Formula; System; Functional; Remark; Energy barrier for the surface reaction from the adsorbed initial state [eV]
reaction Rh(C2H4)2(Cp)* → Rh(cyclo[CCHCHCHCH])(C2H4)2* + H* on Rh(211) precovered with 1.7 (Cp) per nm²; supercell area of 1.78 nm²; r²SCAN+rVV10//rev-vdW-DF2; "the same calculation in rev-vdW-DF2 missed its lab check on clean surfaces' barriers; the layer rearranges into a higher form than its reference, and a lower one may exist; an adsorbate's ring lies on the surface, and has nearly left its metal; an adsorbed state may be short-lived; the search may have missed a lower arrangement of the layer; the slab's lower magnetic state isn't used"; 0.77
*CCHCHCHCHC → *CCHCHCHCC + *H over Ir(100); -; optB88-vdW//rev-vdW-DF2; the same calculation in rev-vdW-DF2 missed its lab check; 0.52
reaction Ru(PhEt)(chd)* → Ru(cyclo[C(CH2CH2)CHCHCHCHCH])(chd)* + H* on Ru(10-15) precovered with 5.9 O per nm²; 1.69 nm² cell, PhEt: ethylbenzene, chd: 1,3-cyclohexadiene; optB88-vdW//rev-vdW-DF2; "the same calculation in rev-vdW-DF2 missed its lab check on clean surfaces' barriers; a bond is so stretched that an adsorbate may be little more than its pieces; the layer rearranges into a higher form than its reference, and a lower one may exist; the search may have missed a lower arrangement of the layer"; 0.75